- rutile TiO2 in P42/mnm, Ni on Ti's site, charge -2, spin 1, about D2h symmetry, nucleus: O with 2 Ti at 1.87 Å and 1 Ni at 2.04 Å, 2.04 Å from the atom with the most spin, mean of 2 alike: hybrid DFT (HSE06) isotropic ¹⁷O hyperfine constant A<sub>iso</sub> -22.4 MHz, ¹⁷O dipolar hyperfine coupling T (A∥ = a<sub>iso</sub> + 2T) -2.29 MHz, quadrupolar coupling constant χ of oxygen-17 -1.93 MHz, quadrupolar asymmetry parameter η<sub>Q</sub> 0.55, Voronoi spin population of the atom 0.022 electrons, spin-up minus spin-down s occupation in the atom's PAW sphere 0.005 electrons
- TiBr<sub>4</sub>/Si(111):H, with each top-layer Si bonded to a single H, adsorbed without dissociation, 0.87/nm²: r2SCAN+rVV10 deformation energy of the surface 0.00 eV, E<sub>def</sub>(adsorbate) 0.00 eV, interaction term of the adsorption energy, with adsorbate and surface in their deformed geometries -0.35 eV, nonlocal dispersion contribution to the adsorption energy -0.28 eV, zero-point energy change upon adsorption (ΔZPE) 0.01 eV, top harmonic vibrational wavenumber of the adsorbate 400 cm-1
- a single Sn adatom on monolayer 1T-HfS2: r2SCAN+rVV10 (remark: this method missed its lab check on metal adatoms; may depend on the cell and k-mesh) adatom adsorption energy E<sub>ads</sub> (gas-phase atom as zero, negative if bound) -1.990 eV
- diamond-cubic Ge in Fd-3m, Al on Ge's site next to Bi on Ge's site, at the measured lattice, charge 0, atom: Al with 3 Ge at 2.42 Å and 1 Bi at 2.68 Å, part of the defect: PBEsol ΔSCF on r2SCAN geometries (remark: such values missed their lab check, which had only other elements; one k-point can split like atoms by about 0.3 eV) Al 2p XPS chemical shift vs. Al on the Ge site (q = -1) 0.42 eV
- HfO<sub>2</sub> with the monoclinic P21/c structure and 6.25% cationic substitution by Sn, in-plane lattice fixed to the polar phase's (001) plane at 0% biaxial strain, most stable orientation of this phase, one Hf<sub>30</sub>Sn<sub>2</sub>O<sub>64</sub> special quasirandom structure: r2SCAN+rVV10 effective CN of Sn 6.6, mean bond length around Sn 2.115 Å, effective CN of Hf 6.7, mean bond length around Hf 2.126 Å, effective CN of O 3.4, mean bond length around O 2.125 Å
- tantalum hemicarbide (Ta<sub>2</sub>C) in No. 164, Ca<sub>Ta</sub> center, Δμ<sub>i</sub> ≤ 0 and vacancy E<sub>f</sub> ≥ 0 as the only bounds on the rich limits, no limits from other compounds: DFT (r2SCAN) (remark: not checked against measurements) solution energy of Ca under Ta-rich conditions, relative to bulk Ca 3.47 eV, solution energy of Ca under C-rich conditions, relative to bulk Ca 2.38 eV
- dinickel silicide (Ni<sub>2</sub>Si) in No. 62, Be<sub>Si</sub> center: optB86b-vdW on r2SCAN geometries (remark: not checked against measurements) solution energy of Be relative to bulk Be and bulk Si 0.35 eV
- reaction of RuCl4 with HBr to form RuBrCl3 and HCl in the gas phase: ωB97X-D3(BJ) (remark: a ground state's spin is unsure) 298 K reaction entropy at 1 bar 8.3 J/(mol K), ΔZPVE from reactants to products 0.8 kJ/mol
- gallium antimonide (GaSb) in No. 216, under uniaxial compression along [110], all other stress components relaxed: DFT (r2SCAN) interatomic distance of the most elongated Ga-Sb neighbor pair at 10% strain in compression 2.642 Å, interatomic distance of the most elongated Ga-Sb neighbor pair at 12% strain in compression 2.640 Å, interatomic distance of the most elongated Ga-Sb neighbor pair at 14% strain in compression 2.639 Å, interatomic distance of the most elongated Ga-Sb neighbor pair at 14.6% strain in compression 2.638 Å, interatomic distance of the most elongated Ga-Sb neighbor pair at 16% strain in compression 2.644 Å
- polar orthorhombic (Pca21) ZrO2 with La on 6.25% of the cation sites and compensating vacancies on 1.56% of the O sites, (001) film at -2% biaxial strain, one quasi-random Zr30La2O63 cell, uniform polarization reversal with oxygen crossing the cation planes, through Pbcm: r2SCAN+rVV10 average anion displacement relative to the cations 0.688 Å, effective charge of an anion over its travel -1.97 e
- hydroxylated rutile SnO2(110), with 4.7 terminal OH and 4.7 bridging OH per nm², ordered monolayer of the silanetriol C4H12O3Si (O-H* + R-Si(OH)3 → O-Si(OH)2R* + H2O, R = butyl), coverage 4.66 molecules nm⁻², 2 per surface cell: rev-vdW-DF2 (remark: this kind of calculation missed its lab check; sensitive to the slab's thickness; the silanes aren't cross-linked; includes a rearrangement of the surface) molecular layer thickness, taken as the vertical distance from the uncoated surface's top atom to the layer's top atom, H not counted 6.3 Å
- gaseous NbF, name: niobium monofluoride: binary-encounter-Bethe (BEB) theory on G0W0 levels//ωB97X-D3(BJ) (remark: not checked against measurements) ionization rate constant K<sub>iz</sub> for Maxwellian electrons at T<sub>e</sub> = 2 eV 1.1e-15 m³/s, ionization rate constant K<sub>iz</sub> for Maxwellian electrons at T<sub>e</sub> = 3 eV 5.4e-15 m³/s, ionization rate constant K<sub>iz</sub> for Maxwellian electrons at T<sub>e</sub> = 5 eV 2.2e-14 m³/s, ionization rate constant K<sub>iz</sub> for Maxwellian electrons at T<sub>e</sub> = 10 eV 7.7e-14 m³/s
- hafnium mononitride (HfN) in No. 225, Pd diffusion via vacancies, Hf-site species + V_Hf pair, chemical-potential range cut off by elemental precipitation or spontaneous vacancies, stability against other compounds not imposed: PBEsol on r2SCAN geometries (remark: the same calculation in r2SCAN missed its lab check; diffusion in real samples may be far faster) E<sub>a</sub> for diffusion, equilibrium c<sub>v</sub>, Hf-rich 4.94 eV, E<sub>a</sub> for diffusion, equilibrium c<sub>v</sub>, N-rich 3.04 eV
- V_Ge near the SiO<sub>2</sub>/Si<sub>0.75</sub>Ge<sub>0.25</sub>(001) interface with Si<sub>0.75</sub>Ge<sub>0.25</sub> coherently strained to Si, 6.1 Å from interface 2 on the Si<sub>0.75</sub>Ge<sub>0.25</sub> side, at a site with 1 Ge and 3 Si nearest neighbours: hybrid DFT (HSE06) (remark: one site in one model; this method missed its lab check) isotropic Si-29 hyperfine coupling constant of the atom with the largest spin density, charge state -1 -438.1 MHz
- 2H-MoTe2 in P63/mmc, Er on Mo's site: r2SCAN+rVV10 with HSE06 band edges (remark: this method missed its lab check) highest stable charge q 0.00 e
- aluminum nitride (AlN), N<sub>i</sub>-N<sub>i</sub> pair, charge -1, spin 1/2, about C1 symmetry, nucleus: Al with 4 N at 1.82 to 1.90 Å, 4.18 Å from the atom with the most spin: DD-PBE0 on HSE06 geometries (remark: the isotropic part lacks core polarization) ²⁷Al isotropic hyperfine coupling constant 6.91 MHz, ²⁷Al dipolar hyperfine coupling b (A<sub>∥</sub> = a<sub>iso</sub> + 2b) 1.65 MHz
- glassy GeS<sub>2</sub>, reaction Ge-S + NH3 → Ge-NH2 + H-S of one molecule with one Ge-S bond, at the saddle point for breaking one 2.15 Å bond between the attacked Ge (bonded to 3 S) and the leaving S (bonded to 2 Ge, bond angle 105°), selected for its low transition state: r2SCAN+rVV10 (remark: a learned potential made the glass; the highest of 2 saddles) Bader atomic charge Q of the attacked germanium centre 1.55 e, AIM charge on the departing sulfur atom -0.56 e, net Bader charge on the reacting molecule's N -1.32 e, Bader charge of the transferred hydrogen 0.32 e
- Al(N(CH3)2)2(Me-amd) adsorbed on Al/Sc-terminated Al3Sc(111), Me-amd: N,N'-dimethylacetamidinate: rev-vdW-DF2 (remark: this method missed its lab check on binding energies) adsorption free energy in the harmonic approximation at 200 °C and 10 Pa -0.14 eV, adsorption free energy in the harmonic approximation at 300 °C and 10 Pa 0.20 eV
- WCl* → W* + Cl* on Si-terminated tetragonal WSi<sub>2</sub>(112) with 14.5 preadsorbed O atoms per nm², in-plane cell area 1.24 nm²: harmonic transition-state theory on rev-vdW-DF2 (remark: this method missed its lab check on clean surfaces' barriers; the surface itself rearranges; the layer rearranges into a higher form than its reference, and a lower one may exist; the layer has a lower arrangement that the search missed; the barrier may be too high, as the path starts above the reactants' lowest state; may include a further rebuilding of the surface; no saddle, and the path may rise further) 200 °C forward rate constant, log10(k/s⁻¹) 0.2, 300 °C forward rate constant, log10(k/s⁻¹) 2.3, 400 °C forward rate constant, log10(k/s⁻¹) 3.8
- lanthanum- and potassium-codoped perovskite SrZrO<sub>3</sub>, 1 La and 1 K for Sr per 8 formula units, unstressed, most stable arrangement identified, Pm space group, pseudo-cubic notation with a ≤ b ≤ c: DFT (LDA) (remark: the same calculation in r2SCAN+rVV10 missed its lab check; the cell is polar, so this may be a frozen ferroelectric's response) soft-mode frequency along the a axis 118 cm-1, frequency of the b-polarised soft phonon 218 cm-1, soft-mode frequency along the c axis 158 cm-1, fractional soft-mode contribution to ε<sub>ion</sub> along a 0.16, relative contribution of the soft mode to the lattice dielectric constant along b 0.22, relative contribution of the soft mode to the lattice dielectric constant along c 0.13
- amorphous La2Si2O7, reaction Si-O + NH3 → Si-NH2 + H-O of one molecule with one Si-O bond, at one 1.62 Å bond picked for a low transition state, with the attacked Si bonded to 4 O, and the leaving O to 1 Si and 2 La at angles of 85° and 125° to the bond: transition-state theory on r2SCAN+rVV10 (remark: not checked against measurements; a learned potential made the glass; other bonds change too; the search is unsure in glasses with a metal; the highest of 3 saddles; a higher saddle may lie on the way; no tunnelling or back reaction) log10 of the number of reactions per bond per second at 400 °C when equilibrated with the gas at 1 bar 1.2, log10 of the number of reactions per bond per second at 900 °C when equilibrated with the gas at 1 bar 3.2
- amorphous In-Ga-Zn-O (In:Ga:Zn = 1:4:1), In atom (bonded to 6 O; to 5 O without the defect; 2.58 Å from the defect) at interstitial H (charge -1; as a hydroxyl; nearest metals Ga at 2.4 Å, Ga at 2.4 Å, Ga at 2.5 Å, In at 2.6 Å and Ga at 2.8 Å): HSE06 on r2SCAN geometries (remark: such values missed their lab check, which had only other elements; a learned potential made the glass; metals trap two of the electrons, and in HSE06 such forms are almost never as stable as charge +1; includes a lasting rearrangement of the glass) ¹¹⁵In nuclear quadrupole coupling constant (C_Q) 192 MHz
- clean wurtzite ZnO(10-10), C atom (in CH3O; bonded to 3 H and O) of the adsorbed product of the step MeOH → OMe* + H* (MeOH dissociates at a bond to H), θ = 0.75 nm⁻²: r2SCAN ΔSCF on r2SCAN+rVV10 geometries (remark: the product may have lower forms) E<sub>B</sub>(C 1s) (adsorbate-free surface E<sub>vac</sub> = 0, calibrated to one experimental line) 290.87 eV
- a-GaZnO (Ga:Zn = 1:1), O atom (bonded to 1 Ga and 3 Zn; 3.18 Å from the defect) at an O vacancy holding one H (charge +1; as H on metal; the missing O was bonded to 3 Ga; nearest metals Ga at 1.9 Å, Ga at 2.4 Å, Ga at 2.8 Å, Zn at 2.9 Å and Zn at 3.4 Å): LAK on r2SCAN geometries (remark: such values missed their lab check; a learned potential made the glass) C_Q (e²qQ/h) of ¹⁷O 3.92 MHz
- sphalerite-type GaN with Ca and Ge occupying 4.17% and 4.17% of the cation sublattice, respectively, fully relaxed, single Ga<sub>44</sub>Ca<sub>2</sub>Ge<sub>2</sub>N<sub>48</sub> SQS: r2SCAN+rVV10 effective CN of Ga 4.0, mean bond length around Ga 1.947 Å, effective CN of Ge 4.0, mean bond length around Ge 1.881 Å, effective CN of Ca 4.0, mean bond length around Ca 2.216 Å
- bare zinc-blende ZnS(110), etch step CH3F(g) → CH3 (on 1 S) + F (on 1 Zn) (CH3F breaking its C-F bond), 1.22 nm² cell: r2SCAN+rVV10 (remark: not checked against measurements) intrinsic activation energy (relative to the adsorbed reactant) 1.11 eV, TS energy relative to separated reactants 0.62 eV, reverse barrier 1.04 eV, max_(i<j) (E<sub>j</sub> − E<sub>i</sub>) along the reaction path 1.11 eV
- hydroxylated m-HfO<sub>2</sub>(-111) with 2.3 terminal and 2.3 bridging OH per nm², reaction O-H* + O-Mg(C5H5)* → (O)2Mg* + CpH (later ligand exchange; following O-H* + MgCp2 → O-Mg(C5H5)* + CpH; the grafted Mg is bonded to two O and one OH of the surface), in-plane supercell area of 1.31 nm²: r2SCAN+rVV10 (remark: this method missed its lab check on barriers) reaction barrier 1.25 eV, reverse activation energy relative to the adsorbed products 0.01 eV, maximum rise in energy from any state to a later one on the full reaction and desorption profile 2.54 eV
- 2H-molybdenum diselenide in No. 194, Ar<sub>i</sub> center: DD-RSH-CAM shortest Ar–Se bond length, q = 0 2.77 Å
- copper (Cu) in No. 225, Ca diffusion via vacancies, replacing copper, with a copper-site vacancy as its partner: DFT (r2SCAN) (remark: not checked against measurements) activation energy for migration in three dimensions 0.95 eV, highest saddle-point energy for solute jumps, relative to the most stable solute–vacancy pair 0.95 eV, vacancy–solute binding energy, positive for attraction 0.76 eV
- (101) surface of α-cristobalite SiO<sub>2</sub> with 4.9 Q³ silanols/nm², band of the Si-O stretch of OH bonded to Si (2 modes per cell) at the reacting site before the step O-Ru(EtCp)* + N2H4 → O-Ru(NHNH2)* + EtCpH (earlier: Ru(EtCp)(dmpd) binds at O-H and loses dmpd as Hdmpd; dmpd = 2,4-dimethylpentadienyl), in-plane cell area of 1.6 nm²: rev-vdW-DF2 (remark: not checked against measurements) infrared intensity I<sub>⊥</sub> (per cell, field perpendicular to the surface plane) 100 km/mol
- amorphous In-Ga oxide (In:Ga = 1:2), O atom (bonded to 3 In and 1 Ga; 2.78 Å from the defect) at an O vacancy holding one H (charge -1; as H on metal; the missing O was bonded to 1 In and 2 Ga; nearest metals Ga at 1.5 Å, In at 1.6 Å, Ga at 2.3 Å, Ga at 3.3 Å and In at 3.4 Å): LAK on r2SCAN geometries (remark: such values missed their lab check; a learned potential made the glass; metals trap two of the electrons, and in HSE06 such forms are almost never as stable as charge +1) C_Q (e²qQ/h) of ¹⁷O 1.81 MHz
- a-InGaZnO<sub>4</sub> model prepared by cooling at 3 K/ps, Zn atom (bonded to 4 O; 3.73 Å from the defect) at an O vacancy with one H 4.4 Å away (charge +1; as H on metal; the missing O was bonded to 2 Ga and 1 Zn; the metals nearest to the vacant site are Ga at 1.8 Å, Ga at 2.0 Å, Zn at 2.7 Å, Zn at 2.9 Å and Zn at 3.2 Å): HSE06 on r2SCAN geometries (remark: such values missed their lab check; a learned potential made the glass) QCC C_Q for Zn-67 -22.9 MHz